Calculated properties

Compound  System  Theory  Shortest Ru(adsorbate)–Ru(surface) bond length [angstrom]  Minimum adsorbate–surface C–Ru distance [angstrom]  Longest C-C bond length in the adsorbate [angstrom]  Maximum Ru-C bond length within the adsorbate [angstrom]
Ru(EtCp)(dmpd) adsorbed on Ru(10-15) precovered with 11.8 H per nm²  1.69 nm² cell, dmpd: 2,4-dimethylpentadienyl  rev-vdW-DF2  2.73  2.15  1.53  2.31